hexagonal lanthanum sesquioxide (space group P-3m1), complex formed by fluorine replacing oxygen and a vacancy on the lanthanum sublattice, charge -3, spin 1/2, on the O site with 4 La at a mean 2.39 Å, about Cs symmetry, nucleus: La with 7 O at 2.37 to 2.80 Å, 3.86 Å from the atom with the most spin
functional: PBEsol on HSE06 geometries
remark: hardly checked against measurements for such a metal; the orbital term is left out, and may be large; the isotropic part lacks core polarization
isotropic part of the ¹³⁹La hyperfine tensor: -1.20 MHz
b(¹³⁹La) (A∥ = a_iso + 2b): 4.42 MHz